{"formula": "GaB3N2P2", "sg": "Amm2", "xc": "PET-MAD-S 1.6 (machine-learned potential)", "lowest zone-centre optic mode frequency (negative when imaginary) [cm-1]": 168.5}
{"formula": "yttrium niobate (YNbO4)", "sg": "P2_1/c, #14", "xc": "revPBE", "theoretical band gap E_g [eV]": 2.10, "experimental value": "YNbO4 (C2/c): optical gap 4.3 eV (luminescence excitation spectrum)"}